First-principles data

Calculations on tetragonal (P42/nmc) HfO2 with Si on 6.25% of the cation sites (clamped to the polar phase's (001) plane at -1% biaxial strain, in its own lowest orientation, one quasi-random Hf30Si2O64 cell) with r2SCAN+rVV10 (remark: the tetragonal cell is distorted, and is tetragonal only on average) yield a V per cation of 32.61 Å³ and a σ$_{∥}$ (mean in-plane stress, tensile positive) of -4.3 GPa.
With r2SCAN+rVV10, we obtain for polar orthorhombic Hf$_{0.5}$Zr$_{0.5}$O$_{2}$ (space group Pca2_1) with 12.5% of the cations replaced by Lu and 12.5% by Ta (stress-free, single Hf$_{12}$Zr$_{12}$Lu$_{4}$Ta$_{4}$O$_{64}$ special quasirandom structure, lowest-barrier path found without constraints for polarization reversal in 32 formula units) an average volume per cation in the transition-state structure of 33.89 Å³ and a computed band gap E$_{g}$ (at the transition state) of 4.25 eV.